Simulation summary

At the r²SCAN level, CrB-type YGe shows a vF (rms) of 5.50 10⁵ m/s and an anisotropy ratio of the plasma frequency (max/min) of 2.83.
According to r²SCAN, Y3Sc2Si3 (P63/mcm) has a vF (rms) of 2.23 10⁵ m/s.
According to r²SCAN, MoCoP (Pnma) has a vF (rms) of 2.57 10⁵ m/s.
According to r²SCAN, YRuB2 (Pnma) has a vF (rms) of 1.77 10⁵ m/s.
According to r²SCAN, Zr3Ni20P6 (Fm-3m) has a vF (rms) of 1.37 10⁵ m/s.
According to r²SCAN+rVV10, Ca2PdH4 (I4/mmm) has a vF (rms) of 8.52 10⁵ m/s, a lowest Drude plasma frequency in any crystal direction of 3.20 eV, a ρλ product of 21.6 10⁻¹⁶ Ω m², a resistivity–mean free path product along the most favorable axis of 17.7 10⁻¹⁶ Ω m², a ρ0λ along the worst transport axis of 37.9 10⁻¹⁶ Ω m² and an intraband plasma frequency maximised over crystal directions of 5.07 eV.
At the r²SCAN level, CsRh2BiAs (P4/nmm) shows a vF (rms) of 5.07 10⁵ m/s and a ratio of the second-smallest to the smallest plasma frequency of 4.2.
At the r²SCAN level, Chevrel phase NaMo6S8 shows a vF (rms) of 2.09 10⁵ m/s and an anisotropy ratio of the plasma frequency (max/min) of 1.26.